VCu (Pm-3m), on the lattice of VRu by AM05+SOC -> DOS near EF (about ±0.2 eV) 1.155 states/eV per atom
monoclinic PtAu3 (#12), biaxially strained by -1.2% in the (001) plane by r2SCAN -> volume 16.8 Å^3/atom